Formula  Symmetry  Theory  Formation enthalpy [eV atom⁻¹]
Pb<sub>2</sub>Zn<sub>2</sub>Se<sub>3</sub>Te  C2, No. 5  MACE-MPA-0 (machine-learned potential)  -0.47
CaYTeSe  R3m, No. 160  LDA  -1.78